rhombohedral ReW₃TaHf [R3m] by DFT (r2SCAN) => magnetic moment per atom 0.00 μB per atom
cubic Sn₂Na₂O₃ [I2₁3] by DFT (r2SCAN) => magnetic moment per atom 0.00 μB per atom
beta-Ga₂O₃ by hybrid DFT (HSE06) => magnetic moment per atom 0.00 μB per atom
Ni2Al3Ge [Pn-3m] by DFT (r2SCAN) => magnetic moment per atom 0.00 μB per atom
monoclinic Ti₆Ga₂O₁₃ [C2/m] by DFT (r2SCAN) => magnetic moment per atom 0.00 μB per atom
hexagonal ZrBeDy₃S₇ [P6₃] by r²SCAN+rVV10 (remark: 4f moments left out) => magnetic moment per atom 0.00 μB per atom
monoclinic double perovskite TaDySr₂O₆ by DFT (r2SCAN) (remark: 4f moments left out) => magnetic moment per atom 0.00 μB per atom
tetragonal Al₄GaAs₅ [I4̄] by hybrid DFT (HSE06) => magnetic moment per atom 0.00 μB per atom
orthorhombic TaTiYO₆ [Pna2₁] by DFT (r2SCAN) => magnetic moment per atom 0.00 μB per atom
monoclinic Tc₂CaGe₂ [C2/m] by DFT (r2SCAN) => magnetic moment per atom 0.00 μB per atom
Ir4BeSi2 [Pnma] by DFT (r2SCAN) => magnetic moment per atom 0.00 μB per atom
orthorhombic Cu₅Te₄ [Amm2] by DFT (r2SCAN) => magnetic moment per atom 0.00 μB per atom
triclinic Al₆Ba₃Si₂O₁₆ [P1] by DFT (r2SCAN) => magnetic moment per atom 0.00 μB per atom
tetragonal Ti₂Sr₂BaGeO₉ [P4/mmm] by r²SCAN+rVV10 => magnetic moment per atom 0.00 μB per atom
hexagonal V₂Nb₃O₆ [P6₃/mcm] by r²SCAN+U => magnetic moment per atom 0.00 μB per atom
trigonal AgRe₂B₃ [P3̄m1] by r²SCAN+rVV10 => magnetic moment per atom 0.00 μB per atom
HfW6O14 [P3] by r²SCAN+U => magnetic moment per atom 0.00 μB per atom
orthorhombic Sc₂TeSe₂ [Immm] by HSE06+D3 => magnetic moment per atom 0.00 μB per atom
rhombohedral SbAsTe₂S [R3m] by rev-vdW-DF2 => magnetic moment per atom 0.00 μB per atom
tetragonal V₄TaC₅ [I4/m] by DFT (r2SCAN) => magnetic moment per atom 0.00 μB per atom
cubic Rh₂O₃ [Ia3̄] by DFT (r2SCAN) => magnetic moment per atom 0.00 μB per atom
trigonal Ti₉GaMg₂N₁₂ [P3̄m1] by DFT (r2SCAN) => magnetic moment per atom 0.00 μB per atom
trigonal Y₅CaP₂S₄ [P3̄m1] by DFT (r2SCAN) => magnetic moment per atom 0.00 μB per atom
orthorhombic PdCaO₃ [Cmcm] by DFT (r2SCAN) => magnetic moment per atom 0.00 μB per atom
Na2ZnGeSe4 [I-4] by r²SCAN+rVV10 => magnetic moment per atom 0.00 μB per atom
monoclinic Pd₂MnF₆ [C2/m] by r²SCAN+U (remark: the magnetic order is undecided) => magnetic moment per atom 0.00 μB per atom
hexagonal ZrScN [P6̄m2] by DFT (r2SCAN) => magnetic moment per atom 0.00 μB per atom
monoclinic GeN₂S₂O₈F₆ [P2₁/c] by rev-vdW-DF2 => magnetic moment per atom 0.00 μB per atom
monoclinic Re₂AgBa₄LiN₈ [Pm] by DFT (r2SCAN) => magnetic moment per atom 0.00 μB per atom
monoclinic Sn₂La₅O₁₂ [C2/m] by DFT (r2SCAN) => magnetic moment per atom 0.05 μB per atom
monoclinic Pb₃Tm₅Ge [C2/m] by DFT (r2SCAN) (remark: 4f moments left out) => magnetic moment per atom 0.00 μB per atom
tetragonal Al₁₀Si₂₁As₉ [P4̄m2] by DFT (r2SCAN) => magnetic moment per atom 0.00 μB per atom